LAK on r2SCAN geometries predicts that a Ga atom (bonded to 4 O at 1.80 to 1.91 Å) in amorphous InGaZnO4 of low density (5.24 g/cm³) (defect-free, quenched sample 4) (remark: such values missed their lab check; a learned potential made the glass) has a ⁷¹Ga quadrupole coupling constant (C_Q) of 18.2 MHz.